1. vacancy-compensated Na-substituted B1-ZnO (dopant cation fraction 4.17%, 2.08% of O sites empty), stress-free, one quasi-random Zn46Na2O47 cell: r2SCAN+rVV10 average Bader charge of Zn 1.32 e, average Bader charge of Na 0.85 e, average Bader charge of O -1.33 e
2. amorphous AlOF (a-AlOF), ligand transfer F* + SiBr4 → Br* + SiFBr3, which hands Br to a top Al atom (originally bonded to 4 F and 2 O), 1.39 nm² cell: HSE06-D3(BJ)//r2SCAN+rVV10 (remark: not checked against measurements; one site of one small amorphous model; the starting site has a lower form) energy of adsorption before the reaction step (negative if bound) -0.77 eV, overall reaction energy, separated reactants to separated products -0.24 eV, reaction energy from the separated reactants to the adsorbed products, before desorption -0.10 eV
3. the aqueous cleavage of the Si-O bond of Si(OSiH3)3-OH (a cluster model of SiO2) by HF with H3PO4, 3 further explicit waters, etchant at 1 mol/L, its parts already together, associative path: PBE0-D3(BJ)/SMD//B3LYP-D4 (remark: this method missed its lab check) Gibbs free energy of the first intermediate (adduct) relative to the separated reactants at 25 °C 42.7 kJ mol⁻¹
4. perovskite SrZrO3 with 1 La for Sr and 1 Li for Sr in 8 formula units, lowest arrangement found, stress-free, space group Pm, pseudocubic axes a ≤ b ≤ c: PBEsol (remark: not checked against measurements; the cell is polar, so this may be a frozen ferroelectric's response; includes local shifts around the defects) ionic polarisation using formal charges 13.2 μC/cm²
5. amorphous oxide with a metal composition of In:Ga:Zn = 2:1:3, In atom (bonded to 6 O; 3.58 Å from the defect) at interstitial H (charge -1; as H on metal; nearest metals In at 1.9 Å, In at 2.0 Å, In at 3.0 Å, Zn at 3.5 Å and Zn at 3.6 Å): HSE06 on r2SCAN geometries (remark: such values missed their lab check, which had only other elements; a learned potential made the glass; usually not the lowest form at this charge; includes a lasting rearrangement of the glass) nuclear quadrupole interaction constant C_Q(¹¹⁵In) 163 MHz
6. monoclinic HfO2(001) on amorphous SiO2, O atom (bonded to 2 Si at 1.60 to 1.61 Å with an angle of 145°; 7.5 Å from the defect's centre; 4.9 Å into the amorphous SiO2 from the other interface) at interstitial H (charge +1; 1.3 Å into the amorphous SiO2 from the interface) in a stack: PBEsol ΔSCF on HSE06 geometries (remark: atoms' shifts narrowly missed their lab check; one small model of the interface) O 1s chemical shift relative to the same atom in the absence of the defect 0.16 eV, initial-state contribution to the O 1s core-level shift relative to the same atom without the defect 0.15 eV, final-state component of the O 1s CLS vs. the same atom in the defect-free cell 0.01 eV
7. Si on C's site near the interface of nitrided SiO2 on the polar faces of 4H-SiC, 3.1 Å into the 4H-SiC from interface 2, the C face, (000-1), of 4H-SiC against nitrided SiO2, at a site bonded to 4 Si: r2SCAN (remark: one site in one model; a metastable level in HSE06; the same calculation in HSE06 missed its lab check) 0/-1 trap level above the valence band edge of 4H-SiC 2.21 eV, -1/-2 trap level above the valence band edge of 4H-SiC 2.07 eV
8. amorphous InGaZnO4 with 6.9 OH per nm², band of the Si-O stretch of O bonded to Ga and Si (mixed with the scissor of SiH2 bonded to two O; one mode per cell) at the reacting site after the step O-SiH3* + H2O → O-SiH2(OH)* + H2 (earlier: SiH3(NiPr2) binds at O-H and loses NiPr2 as HNiPr2), 1.2 nm² cell: PBEsol (remark: such values missed their lab check in r2SCAN+rVV10; one small patch, and a learned potential made the glass; the product may have lower forms) harmonic frequency 965 cm-1
9. amorphous In-Zn oxide (In:Zn = 2:1), H atom (of a hydroxyl; nearest O at 0.965 and 2.47 Å; its O has Zn at 2.01 Å (which has 5 O), Zn at 2.15 Å (5 O), In at 2.19 Å (6 O)) at interstitial H (charge -1; as a hydroxyl; nearest metals Zn at 2.4 Å, In at 2.5 Å, Zn at 2.8 Å, Zn at 2.8 Å and Zn at 2.9 Å): r2SCAN (remark: such values missed their lab check, which had only other elements; a learned potential made the glass; it may ionize in a larger cell; metals trap two of the electrons, and in HSE06 such forms are almost never as stable as charge +1; includes a lasting rearrangement of the glass) electric quadrupole coupling constant C_Q of the ²H nucleus 0.306 MHz, η_Q 0.04
10. amorphous SnO2 with one added Co atom, charge +3, Fermi level at mid-gap, mean over cells' lowest sites: PBEsol on r2SCAN geometries (remark: not checked against measurements; a learned potential made the glass) solution energy with respect to elemental bulk Co -2.24 eV, insertion energy relative to an isolated Co atom -8.06 eV
11. amorphous In-Zn oxide (In:Zn = 1:1), O atom (bonded to 1 In and 3 Zn; 3.57 Å from the defect) at interstitial H (charge -1; as a hydroxyl; nearest metals Zn at 2.5 Å, In at 2.6 Å, In at 2.8 Å, Zn at 2.8 Å and In at 3.5 Å): HSE06 on r2SCAN geometries (remark: such values missed their lab check; a learned potential made the glass; it may ionize in a larger cell; metals trap two of the electrons, and in HSE06 such forms are almost never as stable as charge +1; includes a lasting rearrangement of the glass) ¹⁷O quadrupolar coupling constant C_Q -3.06 MHz
12. beta-gallium oxide (#12), interstitial Ni atom, charge +2, 2 unpaired electrons, no free-carrier scattering, 1e20 defects/cm³: HSE06 (partly with r2SCAN force constants) + T-matrix and Boltzmann transport (remark: the same calculation in r2SCAN missed its lab check on dopants that give free carriers; the defect's scattering is probably a little low; leaves out scattering by the defect's spin or reorientation) mean defect scattering rate of 1.5 THz phonons 6.3 ns⁻¹, mean defect scattering rate of 2 THz phonons 26 ns⁻¹, mean defect scattering rate of 3 THz phonons 130 ns⁻¹, mean defect scattering rate of 4 THz phonons 160 ns⁻¹, mean defect scattering rate of 6 THz phonons 150 ns⁻¹
13. O diffusion along the coincidence interface of Ru(0001) with N-terminated WC-type TaN(0001), matched at 16:13 surface cells, rotated by 13.9°, TaN strained by 2.2% and 2.2%: PBEsol (remark: the same calculation in r2SCAN missed its lab check; an idealized interface) activation energy for migration of interstitial O along [2-1-10] 1.34 eV, activation energy for migration of interstitial O along [01-10] 1.34 eV
14. lone Ti adatom at a B-type step edge on the Ti(0001) surface: PBEsol (remark: the same calculation in r2SCAN+rVV10 missed its lab check on metal adatoms; functionals disagree on its spin) ΔE_ads at the bottom of the step, from the free atom (negative for exothermic adsorption) -5.799 eV
15. θ-Al2O3 (C2/m), Mg on Al's site next to Si on Al's site, charge -1, spin 1/2, on the Al site with 4 O at a mean 1.77 Å and the Al site with 6 O at a mean 1.93 Å, about C1 symmetry, nucleus: Mg with 6 O at 2.00 to 2.13 Å, part of the defect, 3.36 Å from the atom with the most spin: DD-PBE0 on HSE06 geometries (remark: this charge is never the stable one) C_Q(²⁵Mg) -4.97 MHz, site spin magnetisation (Voronoi-cell integration) 0.000 electrons
16. sodium chloride (#225), in shear on (111) along [11-2], other stresses relaxed: PBEsol (remark: the same calculation in r2SCAN missed its lab check; in r2SCAN an instability sets in before the peak) ideal shear strength (first maximum of the true stress) 4.68 GPa
17. zirconium disilicide (#63), Mg diffusion by exchange with a vacancy, on Si's site, paired with a vacancy of Si, axes c < a < b: r2SCAN Bader charge on Mg in the most stable configuration 1.50 e, μ(Mg) in the lowest-energy state 0 μB, ΔV_rel (ground state) 0.9 Å3, shortest Mg-Si distance in the lowest-energy state 2.66 angstrom, shortest Mg-Zr distance in the lowest-energy state 2.92 angstrom
18. H3O⁺-assisted cleavage of the Si–N bond of Si(OH)3-NHSi(NH2)3 (a Si3N4 model cluster) by HF in water, 3 further explicit waters, etchant at 1 mol/L, its parts already together, associative path: r2SCAN-D4/SMD//B3LYP-D4 (remark: this method missed its lab check) free energy of the pre-reaction complex with respect to the isolated reactants at 25 °C -46.6 kJ mol⁻¹, Gibbs free energy of the first transition state (Si-F bond formation) relative to the separated reactants at 25 °C -20.6 kJ mol⁻¹, Gibbs free energy of the first intermediate (adduct) relative to the separated reactants at 25 °C -33.5 kJ mol⁻¹, ΔG of TS2 vs. separated reactants (H transfer, 25 °C) -14.0 kJ mol⁻¹, Gibbs free energy change from the separated reactants to the second intermediate, an adduct, at 25 °C -60.1 kJ mol⁻¹, Gibbs free energy change from the isolated reactants to transition state 3 (silicon–nitrogen bond scission) at 25 °C -50.1 kJ mol⁻¹
19. W (Im-3m), ordered alloy with Ga on 1 of 16 W sites, neutral W15Ga cell of symmetry Pm-3m, in tension along [100], other stresses relaxed: r2SCAN (remark: not checked against measurements; earlier instabilities weren't tested) theoretical tensile strength, taken at the first true-stress peak 25.8 GPa, engineering strain corresponding to the ideal tensile strength 15 %, Δσ_ideal/σ_ideal(pure host) -20.3 %
20. N dopant at the O site of amorphous Ga-Zn-O with cation ratio Ga:Zn = 2:1, at an O site originally bonded to Ga at 1.83 Å, Ga at 1.84 Å, Zn at 2.02 Å: r2SCAN (remark: a learned potential made the glass; not checked against measurements, and a related check on crystals missed; a single hole may be bound too weakly; one site in one model) donor level (+/0) below E_c 1.82 eV, acceptor level (0/-) below E_c 0.40 eV, donor level (+/0) above E_v 0.11 eV, acceptor level (0/-) above E_v 1.54 eV
21. reaction Ni(EtCp)* → Ni* + (EtCp)* on Al-terminated Ni2Al3(10-11): harmonic transition-state theory on rev-vdW-DF2 (remark: this method missed its lab check on barriers; the surface itself rearranges; DFT didn't follow the whole path) log10 of the rate constant of the forward reaction in s⁻¹ at 200 °C -5.8, log10 of the rate constant of the forward reaction in s⁻¹ at 300 °C -2.6, log10 of the rate constant of the forward reaction in s⁻¹ at 400 °C -0.4
22. hexacoordinate site on the (01-12) face of GaF3, reaction Ga(OCH3)* + 2 F* → Ga vacancy + GaF2(OCH3)(g) at a top Ga atom (originally bonded to 6 F), 2.01 nm² cell: HSE06-D3(BJ)//r2SCAN+rVV10 (remark: not checked against measurements; a state may be metastable) desorption energy of the volatile etch product 4.54 eV
23. initially bare monoclinic WO3(001), after replacing 5.5 O per nm² by 2 Cl each, 1.08 nm² cell: r2SCAN+rVV10 (remark: a rebuilt layer, which a real surface needn't reach; from a provisional projection) mean ICOHP in the unmodified structure for the back bonds to O that remain intact when surface W binds 5 added Cl and is lifted -7.22 eV, mean post-modification ICOHP of the unbroken back bonds to oxygen for a lifted surface tungsten atom bonded to 5 of the added chlorine atoms -9.91 eV
24. V_O defect in amorphous In-Ge oxide, In/Ge = 5/1, mean over sites: HISS (remark: a learned potential made the glass; not checked against measurements; some of its traps are shallow in r2SCAN, and may ionise in a larger cell; leaves out sites that trap nothing; at some sites another trap is over 1 eV lower) transition level (2+/0) below E_c -0.11 eV, +2/0 defect level depth below the conduction band edge (positive = below E_C), after any hop to a lower-energy site in each charge state -0.23 eV, E_CBM − E(+2/0) with both charge states at the same site 0.05 eV